DFT results

Q: What does r²SCAN+rVV10 give for Sr6Ge5N2 (Pmmn)?
A: The incompressibility is 51 GPa.

Q: What does DD-RSH-CAM with spin-orbit coupling give for lutetium oxyselenide (Lu2O2Se) (P63/mmc)?
A: The calculated Eg is 3.33 eV.

Task: estimate the r²SCAN+U result for CaNi3O7 (R-3).
Answer: ΔEf -1.21 eV per atom

Task: estimate the r²SCAN+U result for Cu3Ta7O19 (P-1).
Answer: calculated Eg 1.81 eV

Task: estimate the DFT-r2SCAN result for YZr2TaO8 (P2/c).
Answer: crystal density 6.53 g/cm³, E_hull (compound itself excluded from the hull) 63 meV per atom and cohesive energy 7.44 eV per atom

Q: What does r²SCAN+rVV10 give for MgZn2S3 (I-4m2)?
A: The calculated Eg is 3.04 eV.

Q: What does r²SCAN with independent particles and HSE06's gap give for Cs3Ti2O2Br7 (Cmcm)?
A: The Abbe's number is 15.2, the polarization anisotropy of the absorption onset is 0.06 eV, the independent-particle electronic dielectric constant is 3.38, the photovoltaic efficiency limit for an absorber thickness of 500 nm is 1.7 % and the optical absorption coefficient α at 589 nm is 0.00 per μm.

Q: What does r²SCAN+U give for NdCr19O48 (P1) (remark: 4f moments left out)?
A: The largest atomic magnetic moment is 2.32 Bohr magnetons, the spontaneous magnetization is 0.04 T and the energy of the lowest non-ferromagnetic order relative to the ferromagnetic state is -12 meV per magnetic atom.